At the RPBE on rescaled r2SCAN geometries level, S trapped at a vacancy of C in Mo2C (Pbcn) (S next to 6 Mo, including the vacancy's formation, S taken from S2 gas, removed C referred to the pure element) (remark: not checked against measurements) shows an E_sol (no ZPE) of 1.62 eV and a zero-point-corrected dissolution energy (zero-point term from r²SCAN) of 1.67 eV. According to r2SCAN meta-GGA, NTi2 (P4_2/mnm) (anti-rutile-type structure, in tension along [001], other stresses relaxed) has a true stress at 30% tensile strain of 41.9 GPa, a true stress at 32.5% tensile strain of 41.5 GPa and a true stress at 35% tensile strain of 40.9 GPa.